Calculated properties

According to r2SCAN, KAuS (Pnma) has a density ρ of 4.784 g/cm³, an average nearest-neighbor distance ⟨d<sub>NN</sub>⟩ of 2.601 Å, a length of lattice vector a of 10.42 Å, a unit-cell edge length b of 6.059 Å, a c of 5.895 Å and an average nearest-neighbor distance at the 2-coordinate Au site of 2.329 Å.
At the HSE06 level, YTaO<sub>4</sub> (yttrium tantalate) (Cmc2<sub>1</sub>, #36) shows a density ρ of 7.014 g/cm³, an average nearest-neighbor distance ⟨d<sub>NN</sub>⟩ of 1.994 Å, a length of lattice vector a of 3.838 Å, a unit-cell edge length b of 15.24 Å, a c of 5.404 Å and an average nearest-neighbor distance at the 9-coordinate Y site of 2.587 Å. Experiment gives YTaO4 (phase not stated) a density of 7.5 g/cm³ (Nb-activated phosphor).
According to r2SCAN, ScCo<sub>2</sub>In (Fm-3m, #225) has a density ρ of 7.918 g/cm³, an average nearest-neighbor distance ⟨d<sub>NN</sub>⟩ of 2.664 Å, a length of lattice vector a of 6.152 Å and an average nearest-neighbor distance at the 8-coordinate Sc site of 2.664 Å.
At the r2SCAN+rVV10 level, Au<sub>2</sub>Bi<sub>2</sub>O<sub>2</sub>SSe (P4mm, #99) shows a density ρ of 10.93 g/cm³, an average nearest-neighbor distance ⟨d<sub>NN</sub>⟩ of 2.539 Å, a length of lattice vector a of 3.917 Å, a c of 9.459 Å and an average nearest-neighbor distance at the 8-coordinate Au site of 2.772 Å.
According to r2SCAN, P<sub>3</sub>O<sub>4</sub>Br (P4/mmm, #123) has a density ρ of 3.954 g/cm³, an average nearest-neighbor distance ⟨d<sub>NN</sub>⟩ of 2.104 Å, a length of lattice vector a of 3.448 Å, a c of 8.365 Å and a mean first-shell distance at the P site of 2.046 Å.
According to r2SCAN, Al<sub>6</sub>AsP<sub>2</sub>Sb<sub>3</sub> (C2/m, #12) has a density ρ of 4.605 g/cm³, an average nearest-neighbor distance ⟨d<sub>NN</sub>⟩ of 2.623 Å, a length of lattice vector a of 6.478 Å, a unit-cell edge length b of 11.22 Å, a c of 6.931 Å and an angle β between the conventional lattice vectors a and c of 108.0 deg.
According to HSE06, Cs2CdO2 (I4/mmm) has a density ρ of 4.688 g/cm³, an average nearest-neighbor distance ⟨d<sub>NN</sub>⟩ of 2.355 Å, a length of lattice vector a of 4.437 Å, a c of 14.76 Å and an average nearest-neighbor distance at the 5-coordinate Cs site of 3.130 Å.
At the r2SCAN level, CaCu5Si (P4/mmm) shows a density ρ of 6.164 g/cm³, an average nearest-neighbor distance ⟨d<sub>NN</sub>⟩ of 2.483 Å, a length of lattice vector a of 4.234 Å, a c of 5.800 Å and a mean first-shell distance at the Cu site of 2.639 Å.
According to r2SCAN, MgGeP2 (I-42d) has a density ρ of 2.991 g/cm³, an average nearest-neighbor distance ⟨d<sub>NN</sub>⟩ of 2.384 Å, a length of lattice vector a of 5.765 Å, a c of 10.62 Å and an average nearest-neighbor distance at the 4-coordinate P site of 2.436 Å. When MgGeP2 (sphalerite, F-43m) is measured, the density is 2.92 g/cm³ (298 K, X-ray).
At the HSE06 level, CsRbBr<sub>4</sub> (C2/m, #12) shows a density ρ of 3.259 g/cm³, an average nearest-neighbor distance ⟨d<sub>NN</sub>⟩ of 2.964 Å, a length of lattice vector a of 19.76 Å, a unit-cell edge length b of 6.699 Å, a c of 9.190 Å and an angle β between the conventional lattice vectors a and c of 115.7 deg.
At the r2SCAN+D3(BJ) level, PN<sub>2</sub>F<sub>5</sub> (Immm, #71) shows a density ρ of 2.176 g/cm³, an average nearest-neighbor distance ⟨d<sub>NN</sub>⟩ of 1.473 Å, a length of lattice vector a of 3.580 Å, a unit-cell edge length b of 7.917 Å, a c of 8.292 Å and an average nearest-neighbor distance at the 6-coordinate P site of 1.638 Å.
According to r2SCAN, Ge<sub>3</sub>Al<sub>5</sub> (Cmmm, #65) has a density ρ of 4.357 g/cm³, an average nearest-neighbor distance ⟨d<sub>NN</sub>⟩ of 2.750 Å, a length of lattice vector a of 7.417 Å, a unit-cell edge length b of 8.702 Å, a c of 4.166 Å and an average nearest-neighbor distance at the 12-coordinate Ge site of 2.906 Å.
At the PBEsol level, Er3InN (Pm-3m) shows a density ρ of 9.723 g/cm³, an average nearest-neighbor distance ⟨d<sub>NN</sub>⟩ of 2.576 Å, a length of lattice vector a of 4.758 Å and an average nearest-neighbor distance at the 2-coordinate Er site of 2.379 Å. Experimentally, it has a = 4.737 Å (cubic).
According to HSE06, tetragonal KRb3Sr4Bi4 (I4mm, #107) has a density ρ of 4.292 g/cm³, an average nearest-neighbor distance ⟨d<sub>NN</sub>⟩ of 3.480 Å, a length of lattice vector a of 8.104 Å, a c of 17.46 Å, a mean nearest-neighbor distance d<sub>NN</sub>(Rb) of 3.693 Å and a mean nearest-neighbor distance d<sub>NN</sub>(K) of 3.636 Å.
At the r2SCAN level, TaRhIr2 (P4/mmm) shows a density ρ of 18.90 g/cm³, an average nearest-neighbor distance ⟨d<sub>NN</sub>⟩ of 2.745 Å, a length of lattice vector a of 3.896 Å, a c of 3.868 Å and an average nearest-neighbor distance at the 12-coordinate Ir site of 2.748 Å.
According to r2SCAN, Ca2AlC4 (I4/mmm) has a density ρ of 2.599 g/cm³, an average nearest-neighbor distance ⟨d<sub>NN</sub>⟩ of 2.138 Å, a length of lattice vector a of 3.962 Å, a c of 12.63 Å and a mean first-shell distance at the C site of 1.982 Å.